Calculated properties

(10-10)-oriented AlTiSiN surface (#186), film thickness 7.4 Å by SOGGA (remark: doubtful: it includes the strain energy of another functional's geometry) → E_surf 1.7 J m⁻²
calcium copper zinc antimonide Ca3Cu2Zn2Sb4 (#164), substitutional Cd impurity at the Zn site, 1 in every 6 substituted by r2SCAN → unit cell dimension a 4.456 angstrom, length of lattice vector c 15.70 angstrom, mean dopant-site bond length (CN = 4) 2.829 angstrom, relative change in volume per atom 0.982 %
zirconium palladium telluride Zr6PdTe2 (#157), neutral Zr vacancy (12-fold site), 27-atom host supercell by r2SCAN → average outward relaxation of the first-neighbor shell around the defect -0.038 angstrom, largest host-atom relaxation distance 0.229 angstrom
Ca4Cu intermetallic (#2), neutral Ca vacancy (10-fold site), 30-atom host supercell by vdW-DF-cx → density of states within about 0.4 eV of the Fermi energy 0.937 states/eV per atom
Ta2S (P4/nmm), sheet, 1 layer by OFR2 → electron work function 3.7 eV
Sc4TiAs5 (I4/m) by r2SCAN → density of states within about 0.4 eV of the Fermi energy 0.342 states/eV per atom
V2MoSe6 (C2/m) by rVV10 (remark: doubtful) → density of states within about 0.2 eV of the Fermi energy 0.399 states/eV per atom
CrNbCN (#160) by PBEsol+DMFT → highest long-lived on-site d-electron moment in the paramagnetic (PM) phase 1.653 μB, largest instantaneous d-electron local moment 2.407 μB
Ni3Cu2Al (P-3m1), (0001) surface, 12.3 Å film by HSE06 → calculated bandgap energy 0.0 eV
Au6CuInSn8 intermetallic (#164) by r2SCAN → unit cell dimension a 4.273 angstrom, length of lattice vector c 23.83 angstrom
MoMnAs (F-43m), (110) surface, 9.9 Å film by r²SCAN+rVV10 (remark: doubtful: it includes the strain energy of another functional's geometry) → E_surf 2.2 J m⁻²
B1 ScSe, substitutional In impurity at the Sc site, 1 in every 16 substituted by PBEsol (remark: doubtful) → substitutional energy 2.9 eV